First-principles data

the gas-phase oxidative addition Co(CH2CHCH2)(CO)2 + SiH2Cl2 → CoH(CH2CHCH2)(SiHCl2)(CO)2; collision-limit rate theory on ωB97M-V//ωB97X-D3(BJ) (remark: this method missed its lab check on rates; no saddle was found, and the real rate may be far lower; a species has a lower, rearranged form; may be far slower at low pressure; the bond is only partly broken in the product); decadic logarithm of an upper limit on the reaction rate constant in cm³ per molecule per second at 100 °C in the high-pressure limit: -9.6; decadic logarithm of an upper limit on the reaction rate constant in cm³ per molecule per second at 200 °C in the high-pressure limit: -9.9; decadic logarithm of an upper limit on the reaction rate constant in cm³ per molecule per second at 300 °C in the high-pressure limit: -10.6; decadic logarithm of an upper limit on the reaction rate constant in cm³ per molecule per second at 400 °C in the high-pressure limit: -11.2
the gas-phase ligand exchange Hf(CH3O)4 + BH3 → HfH(CH3O)3 + BH2OCH3; collision-limit rate theory on PBE0-D3(BJ)//ωB97X-D3(BJ) (remark: not checked against measurements; no saddle was found, and the real rate may be far lower; the pair may be trapped as a complex); decadic logarithm of an upper limit on the reaction rate constant in cm³ per molecule per second at 100 °C in the high-pressure limit: -9.3; decadic logarithm of an upper limit on the reaction rate constant in cm³ per molecule per second at 200 °C in the high-pressure limit: -9.2; decadic logarithm of an upper limit on the reaction rate constant in cm³ per molecule per second at 300 °C in the high-pressure limit: -9.2; decadic logarithm of an upper limit on the reaction rate constant in cm³ per molecule per second at 400 °C in the high-pressure limit: -9.1
insertion WCl5(g) + SiH2(g) → W(SiH2Cl)Cl4(g); collision theory for hard spheres 5 Å across (remark: not checked against measurements; no saddle was found, and the real rate may be far lower; may be far slower at low pressure); decadic logarithm of an upper limit on the reaction rate constant in cm³ per molecule per second at 100 °C in the high-pressure limit: -9.4; decadic logarithm of an upper limit on the reaction rate constant in cm³ per molecule per second at 200 °C in the high-pressure limit: -9.3; decadic logarithm of an upper limit on the reaction rate constant in cm³ per molecule per second at 300 °C in the high-pressure limit: -9.3; decadic logarithm of an upper limit on the reaction rate constant in cm³ per molecule per second at 400 °C in the high-pressure limit: -9.2
gas-phase ligand exchange between ZrF4 and AlI3 to form ZrF3I and AlFI2; collision-limit rate theory on PBE0-D3(BJ)//ωB97X-D3(BJ) (remark: not checked against measurements; no saddle was found, and the real rate may be far lower; the pair may be trapped as a complex); decadic logarithm of an upper limit on the reaction rate constant in cm³ per molecule per second at 100 °C in the high-pressure limit: -10.1; decadic logarithm of an upper limit on the reaction rate constant in cm³ per molecule per second at 200 °C in the high-pressure limit: -9.9; decadic logarithm of an upper limit on the reaction rate constant in cm³ per molecule per second at 300 °C in the high-pressure limit: -9.8; decadic logarithm of an upper limit on the reaction rate constant in cm³ per molecule per second at 400 °C in the high-pressure limit: -9.7
bimolecular gas-phase abstraction step Br + SiH4 → SiH3 + HBr; collision-limit rate theory on r2SCAN-D4//ωB97X-D3(BJ) (remark: no saddle was found, and the real rate may be far lower); decadic logarithm of an upper limit on the reaction rate constant in cm³ per molecule per second at 100 °C in the high-pressure limit: -9.3; decadic logarithm of an upper limit on the reaction rate constant in cm³ per molecule per second at 200 °C in the high-pressure limit: -9.3; decadic logarithm of an upper limit on the reaction rate constant in cm³ per molecule per second at 300 °C in the high-pressure limit: -9.3; decadic logarithm of an upper limit on the reaction rate constant in cm³ per molecule per second at 400 °C in the high-pressure limit: -9.2
gas-phase ligand exchange between MoO2Cl2 and BH3 to form MoH(O)2Cl and BH2Cl; collision-limit rate theory on ωB97M-V//ωB97X-D3(BJ) (remark: not checked against measurements; no saddle was found, and the real rate may be far lower; a second search found a slower path, over a saddle); decadic logarithm of an upper limit on the reaction rate constant in cm³ per molecule per second at 100 °C in the high-pressure limit: -11.3; decadic logarithm of an upper limit on the reaction rate constant in cm³ per molecule per second at 200 °C in the high-pressure limit: -10.6; decadic logarithm of an upper limit on the reaction rate constant in cm³ per molecule per second at 300 °C in the high-pressure limit: -10.2; decadic logarithm of an upper limit on the reaction rate constant in cm³ per molecule per second at 400 °C in the high-pressure limit: -9.9
gas-phase ligand exchange between Ti(CH3)Cl3 and AlH3 to form TiH(CH3)Cl2 and AlH2Cl; collision-limit rate theory on PW6B95-D3(BJ)//ωB97X-D3(BJ) (remark: not checked against measurements; no saddle was found, and the real rate may be far lower); decadic logarithm of an upper limit on the reaction rate constant in cm³ per molecule per second at 100 °C in the high-pressure limit: -11.9; decadic logarithm of an upper limit on the reaction rate constant in cm³ per molecule per second at 200 °C in the high-pressure limit: -11.0; decadic logarithm of an upper limit on the reaction rate constant in cm³ per molecule per second at 300 °C in the high-pressure limit: -10.4; decadic logarithm of an upper limit on the reaction rate constant in cm³ per molecule per second at 400 °C in the high-pressure limit: -10.1
gas-phase ligand exchange between NbF5 and AlI3 to form NbF4I and AlFI2; collision-limit rate theory on ωB97M-V//ωB97X-D3(BJ) (remark: not checked against measurements; no saddle was found, and the real rate may be far lower); decadic logarithm of an upper limit on the reaction rate constant in cm³ per molecule per second at 100 °C in the high-pressure limit: -10.5; decadic logarithm of an upper limit on the reaction rate constant in cm³ per molecule per second at 200 °C in the high-pressure limit: -10.1; decadic logarithm of an upper limit on the reaction rate constant in cm³ per molecule per second at 300 °C in the high-pressure limit: -9.9; decadic logarithm of an upper limit on the reaction rate constant in cm³ per molecule per second at 400 °C in the high-pressure limit: -9.8
gas-phase reaction between PtF6 and SiH3 yielding PtF5 and SiH3F by abstraction; collision theory for hard spheres 5 Å across (remark: not checked against measurements; no saddle was found, and the real rate may be far lower; one step's saddle wasn't found in DFT); decadic logarithm of an upper limit on the reaction rate constant in cm³ per molecule per second at 100 °C in the high-pressure limit: -9.4; decadic logarithm of an upper limit on the reaction rate constant in cm³ per molecule per second at 200 °C in the high-pressure limit: -9.3; decadic logarithm of an upper limit on the reaction rate constant in cm³ per molecule per second at 300 °C in the high-pressure limit: -9.3; decadic logarithm of an upper limit on the reaction rate constant in cm³ per molecule per second at 400 °C in the high-pressure limit: -9.3
gas-phase ligand exchange between Co(CH2CHCH2)(CO)3 and Al(CH3)2Cl to form CoCl(CO)3 and Al(CH2CHCH2)(CH3)2; collision-limit rate theory on r2SCAN-D4//ωB97X-D3(BJ) (remark: not checked against measurements; no saddle was found, and the real rate may be far lower; needs a change of spin, so may be far slower); upper bound on log10(k∞/cm³ molecule⁻¹ s⁻¹) on the triplet surface at 100 °C: -28.1; upper bound on log10(k∞/cm³ molecule⁻¹ s⁻¹) on the triplet surface at 200 °C: -23.6; upper bound on log10(k∞/cm³ molecule⁻¹ s⁻¹) on the triplet surface at 300 °C: -20.7; upper bound on log10(k∞/cm³ molecule⁻¹ s⁻¹) on the triplet surface at 400 °C: -18.7
gas-phase ligand exchange between ScBr3 and Zn(C2H5)2 to form Sc(C2H5)Br2 and Zn(C2H5)Br; collision-limit rate theory on r2SCAN-D4//ωB97X-D3(BJ) (remark: not checked against measurements; no saddle was found, and the real rate may be far lower); decadic logarithm of an upper limit on the reaction rate constant in cm³ per molecule per second at 100 °C in the high-pressure limit: -11.7; decadic logarithm of an upper limit on the reaction rate constant in cm³ per molecule per second at 200 °C in the high-pressure limit: -11.1; decadic logarithm of an upper limit on the reaction rate constant in cm³ per molecule per second at 300 °C in the high-pressure limit: -10.7; decadic logarithm of an upper limit on the reaction rate constant in cm³ per molecule per second at 400 °C in the high-pressure limit: -10.4
gas-phase ligand exchange between ScCl3 and Zn(C2H5)2 to form Sc(C2H5)Cl2 and Zn(C2H5)Cl; collision-limit rate theory on r2SCAN-D4//ωB97X-D3(BJ) (remark: not checked against measurements; no saddle was found, and the real rate may be far lower); decadic logarithm of an upper limit on the reaction rate constant in cm³ per molecule per second at 100 °C in the high-pressure limit: -13.8; decadic logarithm of an upper limit on the reaction rate constant in cm³ per molecule per second at 200 °C in the high-pressure limit: -12.8; decadic logarithm of an upper limit on the reaction rate constant in cm³ per molecule per second at 300 °C in the high-pressure limit: -12.1; decadic logarithm of an upper limit on the reaction rate constant in cm³ per molecule per second at 400 °C in the high-pressure limit: -11.6
the gas-phase protolysis Al(CH3CH(CH3)O)(CH3)2 + N2H4 → Al(NH2NH)(CH3)2 + CH3CH(CH3)OH; collision-limit rate theory on PW6B95-D3(BJ)//ωB97X-D3(BJ) (remark: the same calculation in ωB97M-V missed its lab check on rates; no saddle was found, and the real rate may be far lower); decadic logarithm of an upper limit on the reaction rate constant in cm³ per molecule per second at 100 °C in the high-pressure limit: -15.6; decadic logarithm of an upper limit on the reaction rate constant in cm³ per molecule per second at 200 °C in the high-pressure limit: -14.1; decadic logarithm of an upper limit on the reaction rate constant in cm³ per molecule per second at 300 °C in the high-pressure limit: -13.1; decadic logarithm of an upper limit on the reaction rate constant in cm³ per molecule per second at 400 °C in the high-pressure limit: -12.4
the gas-phase ligand exchange AlCl3 + BH3 → AlHCl2 + BH2Cl; collision-limit rate theory on ωB97M-V//ωB97X-D3(BJ) (remark: not checked against measurements; no saddle was found, and the real rate may be far lower); decadic logarithm of an upper limit on the reaction rate constant in cm³ per molecule per second at 100 °C in the high-pressure limit: -14.6; decadic logarithm of an upper limit on the reaction rate constant in cm³ per molecule per second at 200 °C in the high-pressure limit: -13.3; decadic logarithm of an upper limit on the reaction rate constant in cm³ per molecule per second at 300 °C in the high-pressure limit: -12.3; decadic logarithm of an upper limit on the reaction rate constant in cm³ per molecule per second at 400 °C in the high-pressure limit: -11.7
the gas-phase oxidative addition RhCp(CO) + SiH2Cl2 → RhH(SiHCl2)Cp(CO); collision theory for hard spheres 5 Å across (remark: not checked against measurements; no saddle was found, and the real rate may be far lower; may be far slower at low pressure); decadic logarithm of an upper limit on the reaction rate constant in cm³ per molecule per second at 100 °C in the high-pressure limit: -9.6; decadic logarithm of an upper limit on the reaction rate constant in cm³ per molecule per second at 200 °C in the high-pressure limit: -9.5; decadic logarithm of an upper limit on the reaction rate constant in cm³ per molecule per second at 300 °C in the high-pressure limit: -9.5; decadic logarithm of an upper limit on the reaction rate constant in cm³ per molecule per second at 400 °C in the high-pressure limit: -9.4
gas-phase ligand exchange Al(CH3CH(CH3)O)(CH3)2 + Zn(C2H5)2 → Al(C2H5)(CH3)2 + Zn(CH3CH(CH3)O)(C2H5); collision-limit rate theory on r2SCAN-D4//ωB97X-D3(BJ) (remark: not checked against measurements; no saddle was found, and the real rate may be far lower); decadic logarithm of an upper limit on the reaction rate constant in cm³ per molecule per second at 100 °C in the high-pressure limit: -19.8; decadic logarithm of an upper limit on the reaction rate constant in cm³ per molecule per second at 200 °C in the high-pressure limit: -17.6; decadic logarithm of an upper limit on the reaction rate constant in cm³ per molecule per second at 300 °C in the high-pressure limit: -16.1; decadic logarithm of an upper limit on the reaction rate constant in cm³ per molecule per second at 400 °C in the high-pressure limit: -15.0